crystal  symmetry  case  functional  remark  result
a-InGaZnO₄ (cooling rate 270 K/ps)  -  O atom (bonded to 3 Ga; 2.22 Å from the defect) at an O vacancy holding one H (charge -1; as H on metal; the missing O was bonded to 2 In and 2 Ga; nearest metals Ga at 1.8 Å, Ga at 2.3 Å, In at 2.5 Å, Zn at 3.4 Å and In at 3.5 Å)  LAK on r2SCAN geometries  such values missed their lab check; a learned potential made the glass; the structure isn't a minimum in HSE06; it may ionize in a larger cell; metals trap two of the electrons, and in HSE06 such forms are almost never as stable as charge +1; includes a lasting rearrangement of the glass  ¹⁷O QCC (C_Q) 4.83 MHz
HfO2  Pca21  interstitial H next to interstitial H, charge 0, C1 symmetry, atom: one of the defect's two H, with 1 H and 3 Hf as neighbours  DFT (r2SCAN)  -  largest eigenvalue of the on-site force-constant matrix (all other atoms held fixed) 33.7 eV/Å²; self-force constant along the middle principal axis with the rest of the lattice frozen 3.16 eV/Å²; on-site force constant along the softest direction (all other atoms fixed) 1.29 eV/Å²; ΔZPE (H − D, harmonic approximation) 72 meV
ionization of the monoanion [MoO₂Cl₂(OH)(H₂O)]⁻ to the dianion [MoO₃Cl₂(H₂O)]²⁻ and H⁺ in aqueous media  -  -  ωB97M-V/SMD//B3LYP-D4 with no outer waters and a literature proton hydration energy  this method missed its lab check; the method's mean absolute error on like measurements is 4.1 log units  pK_a at 25 °C 5.9; standard Gibbs free energy of reaction at 25 °C 33.5 kJ/mol
[In(H₃SiO₄)(OH)(H₂O)₄]⁺ dissolved in water  -  octahedral, singlet, ligand bound by 1 O, protonated at O ×3; ligand, in any protonation state: silicate  B3LYP-D4/C-PCM with 12 explicit outer waters  -  average In–O(ligand) bond length 2.116 Å; average indium–hydroxide bond distance 2.112 Å; average In–Ow bond distance 2.253 Å; nHB donated to outer-shell waters 9; total number of HBs accepted from the outer solvating waters 6
interstitial hydrogen in amorphous indium gallium zinc oxide (In:Ga:Zn = 3:2:1)  -  Fermi energy at EC, chemical potential set by ½H₂  DFT (r2SCAN)  a learned potential made the glass; not checked against measurements  standard deviation over samples of the lowest formation energy among all sites, charge +1 0.14 eV; between-sample standard deviation of the formation energy at the energetically most favorable site for charge -1, with the -1 state restricted to the hydride 0.23 eV
the reaction CCHCHCH(C)O* → CHCHC* + CCHO* on Ir(211)  -  -  r2SCAN+rVV10//rev-vdW-DF2  not checked against measurements  reaction energy for separately adsorbed reactants and products -0.78 eV
pair of neutral Cd and Os atoms in vacuum  -  lowest-energy state found, with respect to the isolated atoms  scalar-relativistic r2SCAN  not checked against measurements; lacks spin-orbit coupling, which matters here  two-body interaction energy at 1.1 Å separation 174.5 eV; two-body interaction energy at 1.2 Å separation 113.6 eV; two-body interaction energy at 1.3 Å separation 74.40 eV; two-body interaction energy at 1.4 Å separation 49.11 eV; two-body interaction energy at 1.5 Å separation 32.64 eV; two-body interaction energy at 1.6 Å separation 21.42 eV
Ti5Si3  P63/mcm  interstitial Si, in an open site, not as a dumbbell, lowest such form found  PBEsol + dilute-defect thermodynamics with r2SCAN vibrations  not checked against measurements  log₁₀ of the thermal-equilibrium defect concentration per lattice site at 400 °C at exact stoichiometry -10.5; log10 ceq (per lattice site) at 400 °C, Si-rich by 0.2 at.% -2.5; log10 ceq (per lattice site) at 400 °C, Ti-rich by 0.2 at.% -15.5
GaSb  F4̄3m, #216  antiphase domain boundary on (110), 2% biaxial compressive strain in the plane  DFT (r2SCAN)  not checked against measurements  planar fault energy 211 mJ/m²
gas-phase reaction Co(C2H4)(CO)2(NO) → Co(C2H4)(CO)(NO) + CO  -  -  PBE0-D3(BJ)  -  r(Co-C), leaving ligand, reactant geometry 1.785 Å; total Wiberg-Mayer bond index to the leaving ligand 0.71; relaxed force constant of the cleaved bond, before cleavage 245 N/m; q_Bader(LG), reactant (LG = leaving group) -0.16 e; electronic dissociation energy to frozen fragments 174 kJ/mol
anatase TiO₂  -  H in an interstitial position, most favourable atomic arrangement for each defect charge  hybrid DFT (HSE06)  an unsure charge correction; not checked against measurements  change in defect formation energy at +1.5% volumetric strain under hydrostatic deformation, charge state +1, Fermi level at the VBM -54 meV; E_form(ε_biax = +2%) − E_form(ε_biax = 0), (001) plane, q = +1, EF = EV -84 meV; formation enthalpy change of the defect in charge state +1 with uniaxial loading along [100] to +1% strain, preferred orientation, Fermi energy at the valence-band edge -28 meV
In₂Hg₂Sr  I4/mmm, #139  r²SCAN geometry  LAK + Boltzmann transport with a constant mean free path  the same calculation in r2SCAN missed its lab check; a component's sign depends on the scattering that is assumed  low-field Hall coefficient R0 for H ∥ a at T = 295 K 2.68 ×10⁻¹⁰ m³/C; low-field ordinary RH (295 K, H ∥ c) 1.07 ×10⁻¹⁰ m³/C; orientationally averaged weak-field ordinary Hall coefficient at 295 K 2.14 ×10⁻¹⁰ m³/C
atomic H adsorbed on Si-terminated CoSi2(111) precovered with 1.3 Co(Cp) per nm²  -  slab cell with a surface area of 1.49 nm²  r2SCAN+rVV10//rev-vdW-DF2  the same calculation in rev-vdW-DF2 missed its lab check on clean surfaces; the clean surface's cell may differ in width  shift in adsorption energy vs. the clean surface (positive if weaker) 0.02 eV
the aqueous cleavage of the Si-O bond of Si(OH)F2-OSiH3 (a cluster model of SiO2) by NH2OH (by its O)  -  3 further explicit waters, etchant at 1 mol/L, associative path  LC-ωPBE-D3(BJ)/SMD//B3LYP-D4  this method missed its lab check  free energy of activation ΔG_act (25 °C, max. rise from reactants or any prior minimum, even off-path) 60.8 kJ/mol; log₁₀(k_TST/s⁻¹) per bond (25 °C, [etchant] = 1 M) 2.1
Si  -  Zn–H complex (Zn_Si–Hᵢ), charge 0, spin 1/2, about C1 symmetry, nucleus: H with 1 Si at 1.48 Å and 1 Zn at 1.75 Å, part of the defect, 3.23 Å from the atom with the most spin  r2SCAN on HSE06 geometries  probably depends on the cell's size  isotropic ¹H HFCC a_iso -0.29 MHz; ¹H anisotropic hyperfine constant b (A∥ = a + 2b) -0.89 MHz; Voronoi spin population of the atom 0.009 electrons
clean monoclinic HfO₂(1̄11) surface  -  reaction Hf* + 4 Hacac(g) → Hf vacancy holding 4 H + Hf(acac)4(g) at a top Hf atom (originally bonded to 6 O), 1.31 nm² slab cell  ωB97M-V//r2SCAN+rVV10  r2SCAN+rVV10 missed its lab check on which materials etch  total reaction energy per atom removed -2.66 eV
thermal ALD of Ru on Ru(0001) from Ru(dmpd)2, then NH3, then H2  -  doses: 10 Pa for 2 s then 100 Pa for 10 s then 100 Pa for 10 s, with 5 s purges, dmpd: 2,4-dimethylpentadienyl  a mean-field microkinetic model on r2SCAN+rVV10//rev-vdW-DF2 (worse than guessing on published processes)  this model missed its lab check; the model has no sink for the precursor's carbon, so any that stays limits growth  minimum temperature of the ALD window, scanned from 50 to 400 °C 300 °C
the gas-phase dissociative ionization e⁻ + GaMeI → GaMe⁺ + I + 2 e⁻  -  -  ωB97M-V//ωB97X-D3(BJ)  not checked against measurements  reaction threshold energy from thermochemistry at 0 K 9.40 eV
a 3-atom Ag cluster on bare θ-TaN(0001), ending in Ta  -  lowest form found, unreacted with the surface  r2SCAN+rVV10  this method missed its lab check; the program warned about an electronic state; the slab's magnetism may be an artefact; a cluster changed between flat and heaped in this method; the heaped form may be barely stable, or a saddle  Eb/n relative to isolated adatoms (positive = attractive) 0.01 eV; E_(N−1) + E1 − EN (adsorbed clusters and isolated adatom) 0.05 eV; formation energy per atom relative to the bulk metal -0.32 eV; binding energy per atom relative to free atoms (positive = bound) 3.49 eV
AlHF* → AlF* + H* on W(110)  -  -  RPBE//rev-vdW-DF2  -  transition-state energy relative to the adsorbed reactant 0.07 eV
gaseous InClBr2  -  name: dibromochloroindium  CCSD(T)//ωB97X-D3(BJ)  not checked against measurements  vertical ionization energy 11.01 eV; ionization energy (adiabatic) 10.41 eV; E(neutral) − E(anion) with both at the neutral equilibrium geometry 1.20 eV; adiabatic electron affinity (EA_a) 2.42 eV; first VDE of the corresponding monoanion 3.38 eV
amorphous SiO₂ surface with F at an areal density of 4.1 atoms/nm²  -  Cl atom (bonded to Si of the surface) of reacted MoOCl4 (split into Cl3MoO (on O) and Cl (on Si)), θ = 0.69 nm⁻²  HSE06 ΔSCF on r2SCAN+rVV10 geometries  not checked against measurements; one small patch, and a learned potential made the glass; the surface is metastable, as it has a lower form; other products may be lower  Cl 2p3/2 binding energy shift relative to Cl bonded to Mo in gas-phase MoOCl₄ 0.23 eV
the reaction ZnCl* + H* → Zn* + HCl* on Mo(110)  -  -  r2SCAN+rVV10//rev-vdW-DF2  this method puts whole depositions too far uphill  reaction energy for separately adsorbed reactants and products 2.04 eV
O-site Cl dopant in amorphous InGaZnO (In/Ga/Zn = 1/1/4)  -  at an O position whose bonds measured 1.91 and 1.92 Å to Zn and 2.08 Å to In before the defect was introduced  HISS  a learned potential made the glass; not checked against measurements; one site in one model; includes a lasting rearrangement of the glass  charge-state transition level (+/-) under the CBM -0.45 eV